First-principles data

[rev-vdW-DF2] reaction AlCpI* → Al(Cp)* + I* on Al/Cu-terminated θ-CuAl2(101): length of the breaking Al-I bond in the transition state = 2.96 Å, transition-state imaginary-mode wavenumber with immobile slab atoms, sign dropped = 49 1/cm, net adsorbate charge at the transition state from Bader analysis = 0.06 e, ZPE(TS) − ZPE(reactant state) = 0.01 eV
[rev-vdW-DF2] AlHI2* → AlHI* + I* on Al/Cu-terminated η2-CuAl(001) (axes b < c < a): length of the breaking Al-I bond in the transition state = 3.36 Å, transition-state imaginary-mode wavenumber with immobile slab atoms, sign dropped = 40 1/cm, net adsorbate charge at the transition state from Bader analysis = -1.42 e, ZPE(TS) − ZPE(reactant state) = -0.01 eV